According to r2SCAN with spin–orbit coupling, BaNb4O6 in P4/mmm (r2SCAN structure) has a vF (Fermi-surface average) of 5.22 ×10⁵ m/s.

According to transition-state theory on rev-vdW-DF2//r2SCAN+rVV10, the reaction N-H* + MoCl5 → N-MoCl4* + HCl at a full inhibitor layer of CF3C2H4SH (bound by CF3C2H4SH + NH2* → C3H4SF3* + NH3; 3.4 per nm²), less one molecule per cell, on amorphous Si3N4 surface with 4.3 NH2 nm⁻² and 4.3 NH nm⁻² (1.16 nm² cell, gas at 10 Pa) (remark: not checked against measurements; from a constrained structure, not a true saddle; its edge-sharing tetrahedra may be unusually reactive; one patch of a glass that a learned potential made; the reference layer relaxed to a lower form; the slab has a lower form; with estimated vibrations) has a kB T² d ln k/dT for the reaction from the adsorbed state at 400 °C of 0.91 eV, a log10[k(400 °C)/s⁻¹] for the adsorbed precursor state reacting of 5.6 and a base-10 logarithm of the reactive sticking coefficient, 400 °C of -6.3.

According to HSE06+D3(BJ), an O dangling bond (backed by two Al) with added H near the interface of amorphous Al2O3 on monolayer MoS2 (0.9 Å into the amorphous Al2O3 from interface 2) (remark: one site in one model; a lower structure may be missing; not checked against measurements) has a binding energy (positive if bound) relative to interstitial H 6.5 Å into the amorphous Al2O3 (Fermi level at the VBM of monolayer MoS2) of 0.60 eV, a binding energy (positive if bound) relative to interstitial H 6.5 Å into the amorphous Al2O3 (Fermi level at mid-gap of monolayer MoS2) of 0.60 eV and a binding energy (positive if bound) relative to interstitial H 6.5 Å into the amorphous Al2O3 (Fermi level at the CBM of monolayer MoS2) of 0.60 eV.

According to DFT (r2SCAN), Si self-diffusion along the Σ9 (221)[1-10] symmetric tilt grain boundary in diamond-cubic Si (charge 0) (remark: not checked against measurements; a lower path may exist) has a Si self-interstitial migration energy along [1-10] of 0.48 eV and a Si self-interstitial migration energy along [11-4] of 1.25 eV.

At the RPBE//rev-vdW-DF2 level, the loss of one H atom from adsorbed Ru(OH)F4 to the Ru(0001) surface, leaving RuOF4* and H* shows an Ea from the adsorbed reactant of 0.98 eV.

At the RPBE//rev-vdW-DF2 level, the fragmentation of adsorbed RuCl2(CO)3 into RuCl2(CO)2 and CO adspecies on Al-terminated RuAl(100) (remark: it probably has a faster way to split) shows an Ea from the adsorbed reactant of 1.06 eV and an energy of the activated complex relative to the reactant in the gas phase of -2.18 eV.

At the r2SCAN ΔSCF level, an Al atom (bonded to 4 O at 1.75 to 1.79 Å; 5.0 Å into the amorphous Al2O3 from the electrode's outer plane) in a stack of amorphous Al2O3 between TaN(001) electrodes with 4.8 more O per nm² (remark: atoms' shifts narrowly missed their lab check; one small model of the interface; the stack has a lower, rebuilt form; the shift's zero is unsure by a few tenths of an eV; the frozen core made Al's shifts 12% off in test molecules) shows an Al 2p CLS vs. mean BE in a-Al2O3 at 3–5.5 Å from the metal of 0.11 eV.

According to ωB97M-V//ωB97X-D3(BJ), the gas-phase reaction Si(CH3)3(N(CH3)2) + Si(OH)(NH2)3 → Si(CH3)3(OSi(NH2)3) + HN(CH3)2 (second reactant: a molecular model of a silanol on nitride; surface modeled: silicon nitride) (remark: not checked against measurements) has a 298 K activation enthalpy for the singlet channel measured from the separated-reactant asymptote of 51.3 kJ/mol.

At the r2SCAN with spin–orbit coupling level, LiPd in P-6m2 (remark: not checked against measurements) shows a ρλ along the a axis at constant λ of 8.99 ×10⁻¹⁶ Ω m², a ρ₀λ product along c (constant mean free path approximation) of 35.0 ×10⁻¹⁶ Ω m² and a (ρ₀λ)_avg, average over transport directions, constant mean free path of 12.0 ×10⁻¹⁶ Ω m².

At the HSE06-D3(BJ) level, the band of the antisymmetric N-H stretch of NH2 bonded to Si (4 modes per cell) at the reacting site after the step N-H* + HfCl4 → N-HfCl3* + HCl on α-cristobalite SiO2(101) at a coverage of 4.9 NH2 nm⁻² (1.6 nm² cell) (remark: such values missed their lab check in r2SCAN+rVV10; one of several forms of this termination; the product may have lower forms) shows an intensity-weighted average harmonic wavenumber of 3623 1/cm.

At the HISS level, a nearest-neighbor B(Si)–V(Si) pair in 4H-SiC (on the hexagonal site of Si and the hexagonal site of Si, net spin 3 μB at charge -2 and 2 μB at charge -3, in a metastable form at charge -3) (remark: the spin is unsure; the pair isn't bound at some charges; such barriers missed their lab check, and real ones can be far lower) shows a Marcus barrier height for electron trapping at the defect with charge -2 of 0.03 eV.

According to PBE0-D3(BJ)//ωB97X-D3(BJ), the gas-phase ion-pair formation e⁻ + TeH(NHMe) → TeH⁻ + NHMe⁺ (rearranged) + e⁻ (remark: not checked against measurements) has a thermodynamic energy threshold E_thr at 0 K of 5.93 eV.

According to hybrid DFT (HSE06), K(i) in inverse spinel Zn2SnO4 in P4122 (remark: a lower state may be missing; this method missed its lab check) has a highest stable charge q of 1 e and a lowest stable charge state of 0.00 e.

According to transition-state theory on r2SCAN+rVV10 (no better than guessing on published processes), the initial uptake of tricarbonyl(1,3-cyclohexadiene)ruthenium after the inhibitor bis(dimethylamino)dimethylsilane (100 Pa; a full layer wherever it stays) on bare TiN(100) surface relative to an amorphous Si3N4 surface with NH2 and NH densities of 4.3 and 4.3 nm⁻² (precursor at 10 Pa) (remark: this method missed its lab check on sticking probabilities; first steps on ideal surfaces, not a film's selectivity; one patch of a glass that a learned potential made; the slab has a lower form; this approach missed its lab check on selectivity; uptake on TiN(100) is rough) has a log10 of the uptake rate on TiN(100) over that on Si3N4 at 150 °C of -8.7 and a log10 of the uptake rate on TiN(100) over that on Si3N4 at 250 °C of -7.4.

According to r2SCAN+rVV10, a top Ti atom (originally bonded to 5 O) carrying 1 OCH3 (the surface has 1 H on its O atoms) on bare rutile TiO2(110) (1.15 nm² cell) (remark: sensitive to the slab's thickness) has a Bader charge of the Ti atom of 2.35 e, a total Bader charge of the ligands of -0.46 e, a Ti atom outward displacement of 0.44 Å, a d_min(Ti–surface) of 1.96 Å and a number of unbroken bonds between the Ti atom and the surface of 5.

At the PBE0-D3(BJ) level, the gas-phase reaction Ga(iPr-amd)3 + H2O → Ga(OH)(iPr-amd)2 + HiPr-amd (iPr-amd: N,N'-diisopropylacetamidinato) (remark: not checked against measurements; the barrier from the reactants' complex may be much higher) shows a ΔH^‡ at 298 K for one step, referenced to isolated reactants of 26.4 kJ/mol and a ΔS‡ (298 K, 1 bar), one step, relative to separated reactants of -169 J/(mol K).

At the HSE06 on r2SCAN geometries level, a Ga atom (bonded to 5 O; 2.90 Å from the defect) at an O vacancy holding two H (charge +2; as one H on metal and a hydroxyl; the missing O was bonded to 2 In and 2 Zn; nearest metals In at 2.0 Å, In at 2.2 Å, Zn at 2.2 Å, Zn at 2.3 Å and Ga at 3.4 Å) in InGaZnO4 in a low-density amorphous state at 5.24 g/cm³ (remark: such values missed their lab check; a learned potential made the glass) shows a ⁷¹Ga quadrupolar coupling constant C_Q of -18.1 MHz.

At the DFT (LDA) level, double-layer HfSe2 with a 180° interlayer rotation and atomic planes stacked AbC CbA from bottom to top (under a vertical pressure of 4 GPa, sites lettered from the bottom, anions in capitals) (remark: not checked against measurements) shows an enthalpy difference ΔH with respect to the AbC AcB stacking order of 196.93 meV per unit cell and a vdW gap d_vdW (atomic plane to atomic plane) of 3.131 Å.

At the DFT (LDA) level, wurtzite-type AlN with scandium substituted on 33.3% of the cation sites ((0001) film at +2% biaxial strain, one quasi-random Al32Sc16N48 cell, single domain) (remark: not checked against measurements) shows an elastic stiffness constant C11 of 299 GPa, an elastic stiffness constant C12 of 154 GPa, an elastic stiffness constant C13 of 141 GPa, an elastic stiffness constant C33 of 137 GPa and an elastic stiffness constant C44 of 120 GPa.

According to r2SCAN+rVV10 on r2SCAN geometries, an extra Li atom in amorphous MgAl2O4 (Fermi level at mid-gap) (remark: not checked against measurements; a learned potential made the glass) has an equilibrium charge state of 1 e.

According to a collision-limit estimate on PBE0-D3(BJ), the gas-phase reaction NbOF3 → NbOF2 + F (remark: not checked against measurements) has a common logarithm of an upper bound on the high-pressure-limit rate constant in s⁻¹ at 200 °C of -47.5, a common logarithm of an upper bound on the high-pressure-limit rate constant in s⁻¹ at 300 °C of -36.1 and a common logarithm of an upper bound on the high-pressure-limit rate constant in s⁻¹ at 400 °C of -28.1.

According to DFT-PBEsol, the band of the bend of NH bonded to three Al (the lower in wavenumber of 2 such; 2 modes per cell) at the reacting site before the step N-H* + HfCl4 → N-HfCl3* + HCl on NH2/H-terminated AlN(10-10) (one NH2 on each surface Al, one H on each surface N) (0.9 nm² cell) (remark: not checked against measurements) has an infrared intensity per cell for polarization perpendicular to the surface of 0.5 km/mol.

At the DFT (r2SCAN) level, the Σ9 (111)/(-1-15)[1-10] asymmetric tilt grain boundary in CsCl-type RhAl shows a min. Al-Al interatomic distance, d_min of 2.65 Å, a shortest Al-Rh contact of 2.35 Å and a min. Rh-Rh interatomic distance, d_min of 2.71 Å.

At the scalar-relativistic LDA level, a pair of neutral K and Pd atoms in vacuum (lowest electronic state found, classical scattering by the repulsive part of the potential, by centre-of-mass energy) (remark: not checked against measurements) shows a MTCS at 100 eV of 3.85 Å², a MTCS at 300 eV of 2.41 Å², a MTCS at 1000 eV of 1.32 Å² and a MTCS at 3000 eV of 0.654 Å².